Calculated properties

| Crystal | Symmetry | System | Theory | Remark | Result |
|---|---|---|---|---|---|
| H_i in a melt-quenched a-InGaZnO4 model, dT/dt = -3 K/ps during the quench | - | realization no. 1 of the 168-atom cell, electron chemical potential at the CBM, atomic reference ½H2 | HSE06 (relaxed in HSE06) | a learned potential made the glass; the activation energy is too high, to judge by measurements; corrected for the glass's own relaxation | lowest formation energy plus long-range migration barrier (charge +1) 0.45 eV |
| the reaction CH3C(O)CC(CH3)O* → CH3CCC(CH3)O* + O* on Al/Ni-terminated NiAl(110) | - | - | harmonic transition-state theory on optB88-vdW//rev-vdW-DF2 | the same calculation in rev-vdW-DF2 missed its lab check on barriers | log10 of the forward rate constant in s⁻¹ (200 °C) 5.9; log10 of the forward rate constant in s⁻¹ (300 °C) 7.1; log10 of the forward rate constant in s⁻¹ (400 °C) 7.9; log10 of the backward rate constant in s⁻¹ (300 °C, per site at unit coverages) 4.2 |
| diamond cubic silicon | Fd-3m | O–B complex (O_i–B_Si), charge -1, C1 but nearly Cs symmetry, local vibrational mode: the highest of 5, an asymmetric Si-O-Si stretch | r²SCAN | - | share of the mode's kinetic energy (on the defect's O) 0.81; share of the mode's kinetic energy (on a Si 1.61 Å from the defect's O) 0.11; share of the mode's kinetic energy (on a Si 1.62 Å from the defect's O) 0.09; angle of the motion from a ⟨111⟩ direction (for the defect's O) 4 degrees |
| SiO2(101) (α-cristobalite, single SiOH: 4.9 nm⁻²) | - | surface O atom (bonded to Si, and to Hf of the adsorbate; 0.3 Å below the adsorbate-free surface's top heavy atom) beside the adsorbed product of the step O-H* + HfI4 → O-HfI3* + HI, adsorption density 0.61 nm⁻² | r²SCAN on r²SCAN+rVV10 geometries | the product may have lower forms | Bader charge of O (ground state) -1.42 e; Bader charge of O (with the core hole, counting its charge) -0.83 e |
| t-phase ZrO2 (P42/nmc) with 6.25% Er (cation-site basis) and 1.56% compensating O vacancies (O-site basis) | - | lattice-matched to the polar phase's (111) plane under 0% biaxial strain, own minimum-energy orientation, cation disorder from a single Zr30Er2O63 SQS | LDA | the same calculation in r2SCAN+rVV10 missed its lab check | mean static permittivity (at fixed strain) 36.5; static permittivity normal to the film (at fixed strain, with its fourfold axis at about 55° to the film's normal) 34.5; lowest principal static permittivity (at fixed strain) 22.6; middle principal static permittivity (at fixed strain) 42.3; highest principal static permittivity (at fixed strain) 44.6 |
| Zn–Au pair (neutral atoms, isolated) | - | lowest state identified, atoms colliding head-on, vs. initial relative kinetic energy | scalar-relativistic ωB97M-V | not checked against measurements | distance of closest approach (at 1 eV) 1.958 Å; distance of closest approach (at 3 eV) 1.833 Å; distance of closest approach (at 10 eV) 1.629 Å; distance of closest approach (at 30 eV) 1.405 Å; distance of closest approach (at 100 eV) 1.140 Å; distance of closest approach (at 300 eV) 0.898 Å |
| Na–Ar pair (neutral atoms, isolated) | - | lowest-energy state found, with respect to the isolated atoms | scalar-relativistic PBE0 | not checked against measurements | interaction energy (1.5 Å apart) 10.29 eV; interaction energy (1.6 Å apart) 7.046 eV; interaction energy (1.8 Å apart) 3.299 eV; interaction energy (2 Å apart) 1.576 eV; interaction energy (2.2 Å apart) 0.790 eV; interaction energy (2.4 Å apart) 0.425 eV |
| Cu | Fm-3m | Nb on Cu's site | r²SCAN | the same calculation in PBEsol missed its lab check | relaxation volume 8.2 Å³; slope of the formation energy with tensile biaxial strain in the (111) plane -107 meV/%; slope of the formation energy with tensile strain under uniaxial stress along [100] -14 meV/% |